MACE-MPA-0 (machine-learned potential) run on Cs3P2Cl9 (space group P-3m1), neutral Cs vacancy (site 2 of 2), 28-atom cell, from the pure elements finished: ΔEf = 4.10 eV
GGA-PBEsol run on HfTi5C3N3 (space group Pm), neutral vacant C site (Va_C) (site 2 of 3), 24-atom cell finished: electronic density of states near the Fermi level (within about 0.4 eV) = 0.343 states/eV per atom
GGA-PBEsol run on HfN (space group I4/mmm), neutral vacant N site (Va_N), under -1% of biaxial strain in the (001) plane, 32-atom cell, Hf-rich finished: ΔEf = -0.34 eV
GGA-PBEsol run on BiGaO3 (space group R32) finished: directionally averaged hole effective mass (harmonic mean) = 1.141 m_0, max. Γ phonon freq. (computed cell) = 565.2 cm^-1
GGA-PBEsol run on SnSi2Ge3 (11-20) surface (space group P3m1), 8.1 Å film, hydrogen-capped finished: nucleus-to-nucleus film thickness excluding hydrogen atoms = 6.343 Å, smallest separation between two non-hydrogen atoms = 2.345 Å
GGA-PBEsol run on Ca2SeTe (11-20) surface (space group R3m), 9.5 Å film finished: IP = 5.29 eV
r²SCAN run on Si (001) surface, 6.8 Å film, hydrogen-capped finished: EA = 3.54 eV
PW91 run on Al2InGa3Sb6 (10-10) surface (space group P31m), 13.1 Å film (remark: doubtful: it includes the strain energy of another functional's geometry) finished: specific surface energy = 0.45 J m-2
GGA-PBE run on RhCo2 (10-10) surface (space group P-3m1), 9.0 Å film finished: specific surface energy = 2.22 J m-2
LDA run on LiBSe2 (space group P3m1), (11-20) surface, 3.5 Å film finished: average nearest-neighbour interatomic distance = 2.043 Å, slab thickness between the outermost nuclei = 2.539 Å, shortest nearest-neighbor distance = 1.893 Å
r²SCAN run on Zr4MoC5 (space group R-3m), Ta at the Zr position (Ta_Zr) (site 1 of 2), 1 in 12 (remark: doubtful: it includes the strain energy of another functional's geometry) finished: energy of substitution = 0.51 eV
optB86b-vdW run on β-Sn (100) surface, 8.7 Å film (remark: doubtful: it includes the strain energy of another functional's geometry) finished: specific surface energy = 0.63 J m-2 [expt.: Sn (I41/amd): mean surface energy 0.685 J/m² (in Sn vapour, wire stretching)]